## Pb2Sn3O8 (C2/m, #12)
SevenNet-l3i5 (machine-learned potential) results
min. optical phonon freq. at Γ (imag. as negative): 71.74 1/cm

## TiPtO4 (P2/m)
LDA results
remark: doubtful: it includes the strain energy of another functional's geometry
heat of formation: -2.12 eV/atom